First-principles data

When an ordered monolayer of the amine C8H19N (R-NH2 → RNH2*, R = octyl) on bare ZrN(100) (3.82 molecules per nm², 2 per cell) is calculated with rev-vdW-DF2 (remark: not checked against measurements), the monolayer formation energy per molecule from the uncoated substrate and the vapor (negative values favorable) is -1.56 eV, the SAM formation energy per area vs the unfunctionalized surface and gas-phase precursor (favorable when negative) is -6.0 eV/nm² and the work function Φ of the uncoated substrate is 2.73 eV.
When a defect pair of In at the Hf position and N at the O position (InHf–NO) in m-hafnium(IV) oxide (charge -1, spin 1/2, on the O site with 3 Hf at a mean 2.08 Å, about C1 symmetry, nucleus: In with 1 N at 2.11 Å and 5 O at 2.11 to 2.26 Å, part of the defect, 2.11 Å from the atom with the most spin) is calculated with DD-PBE0 on HSE06 geometries (remark: this charge is never the stable one), the CQ(¹¹⁵In) is -183 MHz and the spin density integrated over the atom's Voronoi cell is -0.001 electrons.
We ran PBEsol on polar o-ZrO2 with 12.5% of the cations replaced by Gd and 3.12% of the O sites left vacant as compensation (in-plane cell vectors of the polar phase's (001) plane scaled by 0% biaxial strain, own orientation of lowest energy, one special quasi-random Zr28Gd4O62 cell) (remark: not checked against measurements) and found that its shortest edge length of the pseudo-cubic unit cell is 5.099 Å, its pseudocubic lattice parameter bpc, with apc ≤ bpc ≤ cpc is 5.153 Å and its pseudocubic long-axis length is 5.279 Å.
When a bilayer of α-In2Se3-type Al2Te3 (fourfold side down) in AbBcA CbBaC stacking (sites lettered from the bottom, anions in capitals) is calculated with HSE06-D3(BJ) on r2SCAN+rVV10 geometries (remark: not checked against measurements; rough, as the gap is nearly or fully closed; sensitive to the layer spacing, which this method didn't relax), the stacking energy relative to AbBcA BaAcB is 1.74 meV per unit cell.
When an O atom (bonded to 1 In and 3 Zn at 1.90 to 2.32 Å) in amorphous indium-zinc oxide (1:2 In:Zn) (undefected host, quenched structure no. 7) is calculated with LAK on r2SCAN geometries (remark: such values missed their lab check; a learned potential made the glass), the ¹⁷O quadrupole coupling constant (C_Q) is 3.01 MHz.
We ran r2SCAN + transition-state theory on H_i in a-SnO2 (156-atom cell, configuration 6) (remark: a learned potential made the glass; the activation energy is too high, to judge by measurements on In-Ga-Zn oxides) and found that its log10 of the defect diffusion coefficient in cm²/s for charge state +1 at 100 °C is -19.5, its log10 of the defect diffusion coefficient in cm²/s for charge state +1 at 200 °C is -15.6, its log10 of the defect diffusion coefficient in cm²/s for charge state +1 at 300 °C is -13.2 and its log10 of the defect diffusion coefficient in cm²/s for charge state +1 at 400 °C is -11.5.
When the reaction O-H* + O-SiH2(NHtBu)* → (O)2SiH2* + tBuNH2 (later ligand exchange; following O-H* + SiH2(NHtBu)2 → O-SiH2(NHtBu)* + tBuNH2; the grafted Si is bonded to one O of the surface) on amorphous SiO2 surface with an OH density of 4.1 nm⁻² (lateral cell area of 1.45 nm²) is calculated with RPBE//r2SCAN+rVV10 (remark: r2SCAN+rVV10 missed its lab check on barriers; may be largely strain; one patch of a glass that a learned potential made; the path ends above the lowest product, and the step's own rise may be far lower), the maximum uphill energy along the full pathway through desorption, from any state to any later one is 0.68 eV.
We ran ωB97X-D3(BJ) on the product complex of the gas-phase protolysis MoO2(acac)2 + HI → MoO2(acac)I + Hacac (singlet; Hacac: acetylacetone (enol), acac: acetylacetonate) and found that its r_H–O (bond formed during the reaction) is 1.00 Å and its H-O MBO (bond formed on reaction) is 0.89.
When a defect pair of Y at the Zr position and the O vacancy (YZr–VO) in HfZrO4 (hafnium zirconate) (Pc) (polar orthorhombic phase, Hf and Zr in alternate (001) planes, charge 0, spin 1/2, on the O site with 1 Hf and 2 Zr at a mean 2.11 Å, about C1 symmetry, nucleus: O with 2 Hf at 2.04 to 2.13 Å and 1 Zr at 2.17 Å, 2.13 Å from the atom with the most spin) is calculated with r2SCAN on HSE06 geometries, the ¹⁷O NQCC is 2.15 MHz and the spin density integrated over the atom's Voronoi cell is 0.034 electrons.
When the reaction MoO2Cl2 → MoOCl2* + O* (dissociative adsorption) on W(110) clean surface (lateral cell area of 1.13 nm²) is calculated with r2SCAN+rVV10 (remark: this method missed its lab check on barriers; a barrierless path may exist; a higher saddle may lie on the way; a lower path may exist; a structure isn't fully relaxed; the saddle covers only a later part of the step; the saddle covers only part of the step), the reverse reaction barrier is 0.14 eV.
We ran LAK on r2SCAN geometries on a Ga atom (bonded to 4 O; 2.06 Å from the defect) at an O vacancy (charge 0; the missing O was bonded to 1 In and 2 Ga; nearest metals In at 1.6 Å, Ga at 1.8 Å, Ga at 2.1 Å, In at 2.9 Å and In at 3.6 Å) in non-crystalline In–Ga–Zn oxide with [In]:[Ga]:[Zn] = 2:3:1 (remark: such values missed their lab check; a learned potential made the glass) and found that its ⁷¹Ga quadrupolar coupling constant C_Q is -22.4 MHz.
We ran LAK + Landauer transport on Al-site Cu in the Σ5 (210)/[001] symmetric tilt GB of RuAl with the CsCl structure (solute coverage of 2.51 nm⁻²) (remark: the same calculation in r2SCAN missed its lab check on pure metals' clean boundaries; may not be converged) and found that its change in specific resistance relative to the clean grain boundary is -0.070 fΩ m², its ASR (area-specific resistance) is 1.87 fΩ m², its average electron reflection coefficient is 71.4 % and its Landauer conductance per unit cross-sectional area is 0.3809 ×10¹⁵ S/m².
When the gas-phase oxidative addition RhCl(CO)2 + HF → RhHClF(CO)2 is calculated with CCSD(T)//ωB97X-D3(BJ) (remark: the same calculation in ωB97M-V missed its lab check on activation energies; its basis overbinds saddles with such heavy atoms, so the barrier is probably too low), the activation enthalpy at 298 K relative to the separated reactants on the singlet surface is 61.0 kJ/mol.
We ran r2SCAN+rVV10 on the band of the Si-H stretch of SiH3 bonded to Si (one mode per cell) at the reacting site after the step SiH4(g) → SiH3* + H* (at the two atoms of one dimer (bare Si and bare Si)) on Si0.25Ge0.75(001)-2×1 (clean) (A_cell = 2.5 nm²) (remark: not checked against measurements; the product may have lower forms) and found that its IIR per cell (E ⊥ surface) is 22 km/mol.
When the reaction Al(CH3)3(g) + NH2* → NH(Al(CH3)2)* + CH4(g) (exchange with a surface group; the two bonds swap partners) at a surface In atom on otherwise clean InN(10-10) (a neighbouring N bears H, 1.61 nm² cell) is calculated with r2SCAN+rVV10 (remark: not checked against measurements; the surface rearranged as it relaxed), the forward reaction barrier from the adsorbed state is 1.55 eV, the TS energy vs. separated reactants is -1.26 eV and the energy barrier of the reverse surface reaction, from adsorbed products is 1.59 eV.
When In on Si's site next to Te on Si's site in diamond cubic Si (Fd-3m) (charge 0, spin 1/2, about C3v symmetry, nucleus: In with 3 Si at 2.50 Å and 1 Te at 2.85 Å, part of the defect, 4.35 Å from the atom with the most spin) is calculated with HSE06 (remark: the cell is far too small for this state; the isotropic part lacks core polarization), the smallest-magnitude principal value of the ¹¹⁵In hyperfine tensor is 34.2 MHz, the principal ¹¹⁵In hyperfine coupling constant of intermediate magnitude is 34.2 MHz and the largest-magnitude principal value of the ¹¹⁵In hyperfine tensor is 46.0 MHz.